According to r2SCAN+rVV10, V2MoS4Se2 (P-6m2) (on the lattice of W2MoS4Se2) has a total magnetic moment per atom of 0.22 μB per atom.
According to DFT (r2SCAN), Ag2Co5Cu (No. 65) has a total magnetic moment per atom of 1.18 μB per atom.
According to MS2, MgAu2CoC (P4/mmm) has a total magnetic moment per atom of 0.31 μB per atom.
At the DFT (r2SCAN) level, BaFeO8S2 (No. 164) (-0.75% uniaxial strain along [0001]) shows a total magnetic moment per atom of 0.33 μB per atom.
According to r2SCAN-L, Ru6CoCu (Pm-3) (remark: doubtful) has a total magnetic moment per atom of 0.22 μB per atom.
According to OFR2, GaMnPt2 (No. 225) has a total magnetic moment per atom of 1.06 μB per atom.
According to DFT (PBEsol), NpSi (P21/m) (+3% biaxial strain in the (100) plane) has a total magnetic moment per atom of 0.00 μB per atom.
At the DFT (PBEsol) level, NbO8V3 (No. 10) shows a total magnetic moment per atom of 0.33 μB per atom.